Crystal	Space group	System	Theory	Remark	Result	experiment
TiSmGe(100) surface	I4/mmm, no. 139	film thickness 6.0 Å	PBEsol+DMFT	-	largest lasting magnetic moment of any d shell in the paramagnetic regime 0.577 μB; maximum equal-time d-shell moment 1.752 μB; quasiparticle mass enhancement factor m*/m$_b$ 1.253	-
InLiK$_2$As$_2$(110) surface	Cmce, no. 64	film thickness 4.9 Å	r2SCAN meta-GGA	-	valence band maximum below the vacuum level 3.29 eV	-
Pt5Te	C2/m	-	optB88-vdW	doubtful: it includes the strain energy of another functional's geometry	formation energy 0.09 eV/atom	-
Ba7BiSb2O2	I4/mmm	neutral O vacancy, 24-atom cell, from the pure elements	optPBE-vdW	doubtful: it includes the strain energy of another functional's geometry	formation energy 6.76 eV	-
Ga$_9$Ir$_2$Y$_3$	C2/m, no. 12	In$_{Ga}$ (8-fold site), site fraction 1/18	HSE06 hybrid DFT	-	ΔE$_{sub}$ 0.61 eV	-
YTiGe	I4/mmm	-	DFT-LDA	-	density of electronic states g(E) within roughly 0.2 eV on either side of the Fermi level 1.706 states/eV per atom; largest atomic spin magnetic moment 0.000 μB	-
Pt$_2$LaSrAs$_2$	P$\bar{3}$m1, no. 164	-	HSE06 hybrid DFT	doubtful: it includes the strain energy of another functional's geometry	formation energy -1.36 eV/atom	-
CaGe2O5	P-1	Se substituting for O (site 3 of 5), 10% Se	DFT-LDA	-	computed width of the largest electronic gap close to E$_F$ 2.037 eV; computed E$_{LUMO}$ − E$_{HOMO}$ 2.037 eV	-
RuNb$_2$(10$\bar{1}$0) surface	P$\bar{3}$m1, no. 164	film thickness 15.6 Å	r2SCAN meta-GGA	-	density of electronic states g(E) within roughly 0.2 eV on either side of the Fermi level 0.666 states/eV per atom	-
AlZnNiSc	Imm2, no. 44	-	PET-OMat-S (machine-learned potential)	-	V/N 14.9 A^3/atom	-
Ga$_5$Ba$_3$	P6$_3$/mmc, no. 194	V$_{Ga}^{0}$ (4-fold site), 32-site supercell, μ_Ga at the Ga-rich limit	HSE06 hybrid DFT	doubtful: it includes the strain energy of another functional's geometry	formation energy 1.66 eV	-
Cu2SiTe4	P-42m	Al substituting for Cu, 1 in 8	r2SCAN meta-GGA	-	a-axis length 5.977 angstrom; unit cell dimension c 5.506 angstrom; avg. dopant–NN distance (4 neighbors) 2.628 angstrom; change in average atomic volume 1.485 %	-
Ga$_5$PAs$_4$(100) surface	I$\bar{4}$m2, no. 119	film thickness 7.9 Å	WC	-	computed band gap E$_g$ 1.07 eV	GaP0.2As0.8 (alloy, F-43m): band gap = 1.67 eV (polycrystal, 1e+17 carriers per cm³, 300 K, direct, electroreflectance)
tetragonal IrV	-	-	rev-vdW-DF2	-	density of electronic states g(E) within roughly 0.4 eV on either side of the Fermi level 1.077 states/eV per atom	-
RhFeBaAs$_2$	I$\bar{4}$m2, no. 119	Rh$_{As}^{0}$, supercell size: 25 atoms	r2SCAN meta-GGA	-	spin polarisation near the Fermi level -4.79 %; largest atomic spin magnetic moment 3.081 μB	-
alpha-molybdenum diboride	P6/mmm, no. 191	Li$_{Mo}$, site fraction 1/18	HSE06 hybrid DFT	-	ΔE$_{sub}$ -1.37 eV	-
Ta5VPt2	P-4m2	-	MACE-MPA-0 (machine-learned potential)	-	formation energy -0.44 eV/atom	-
cubic aluminum trifluoride	-	Al$_{i}^{0}$, 64-site supercell, μ_Al at the Al-rich limit	r2SCAN meta-GGA	-	formation energy 7.68 eV	-
BiLaRb$_2$S$_4$	P2/m, no. 10	Ti$_{La}$, site fraction 1/4	GGA-PBEsol	-	total magnetic moment per cell 1 μB; largest atomic spin magnetic moment 0.767 μB	-
Pt3Ag2	I4/mmm	(101) surface, 8.3 Å film	GAM	doubtful: it includes the strain energy of another functional's geometry	surface energy σ 1.19 J/m^2	-
AlIn$_3$AsSb$_3$	P3m1, no. 156	Cd$_{Al}$, site fraction 1/4	PET-MAD-S 1.6 (machine-learned potential)	-	ΔE$_{sub}$ 0.15 eV	-
AlCo$_4$Mn$_2$Ge	R$\bar{3}$m, no. 166	Fe$_{Mn}$, site fraction 1/8	SevenNet-0 (machine-learned potential)	-	ΔE$_{sub}$ 0.01 eV	-
TiLiNaTeO$_6$	R3, no. 146	-	PBE0	-	computed band gap E$_g$ 5.38 eV	-
In$_3$CuCa$_3$Si$_2$	P31m, no. 157	-	OFR2	-	density of electronic states g(E) within roughly 0.4 eV on either side of the Fermi level 0.261 states/eV per atom	-
BaH$_4$O$_2$Br$_2$	C2/c, no. 15	V$_{H}^{0}$ (site 1 of 2), supercell size: 36 atoms	PBE0	doubtful	computed width of the largest electronic gap close to E$_F$ 3.244 eV	-
Cu7P	Fm-3m	neutral P-on-Cu antisite (next to 12 Cu), 32-atom cell, P-rich	r2SCAN meta-GGA	-	formation energy -0.31 eV	-
Tl$_2$BeSiTe$_4$(100) surface	I$\bar{4}$2m, no. 121	film thickness 12.5 Å	MS0	doubtful: it includes the strain energy of another functional's geometry	surface energy σ 0.16 J/m^2	-
IrCs$_2$OCl$_5$	Cmcm, no. 63	N$_{O}$, site fraction 1/4	r2SCAN meta-GGA	-	total magnetic moment per cell 7 μB; largest atomic spin magnetic moment 0.839 μB	-
RhAsTe	Pca21	(100) surface, 9.2 Å film	BEEF-vdW	doubtful: it includes the strain energy of another functional's geometry	surface energy σ 0.91 J/m^2	-
La3Pt2CuIn3	P-62m	(10-10) surface, 13.3 Å film	HSE06 hybrid DFT	-	E$_{vac}$ − E$_F$ 2.72 eV	-
Co$_2$LaP$_2$(100) surface	P4/nmm, no. 129	film thickness 4.0 Å	PBEsol+DMFT	-	largest lasting magnetic moment of any d shell in the paramagnetic regime 0.622 μB; maximum equal-time d-shell moment 1.515 μB; quasiparticle mass enhancement factor m*/m$_b$ 1.732	-
PbAgAsS$_3$(001) surface	P2$_1$/c, no. 14	film thickness 7.3 Å	HISS+SOC	-	computed smallest valence-to-conduction band gap at the same k-point 2.158 eV	-